Calculations on P on In's site next to P on In's site in zinc-blende InP (F-43m) (charge 0, atom: P with 3 In at 2.52 to 2.53 Å, 2.2 Å from the defect) with DFT-r2SCAN yield a QTAIM atomic charge of P in the ground state of -0.72 e and a P Bader charge variation ΔQ with respect to the perfect lattice of 0.10 e.